Computed values

r2SCAN molecular dynamics gives the recoil ejection of HfF from the surface of amorphous HfO2 with 6.7 OH per nm², then modified (OH replaced by F: 5.0 per nm²) (kick along the outward normal to the group HfF as a whole, which has 3 Hf-O and 2 Hf-F bonds to the surface and whose Hf lies 1.91 Å below the highest atom, 1.19 nm² cell at 0 K, one trajectory after a recoil of 17.33 eV, the departing fragment being the kicked atoms with any ligands that hung on them, less any that have broken away) (remark: a learned potential made the glass) a force opposing the fragment's departure at 170.8 fs of 0.39 eV/Å and a force opposing the fragment's departure at 218.8 fs of -0.99 eV/Å.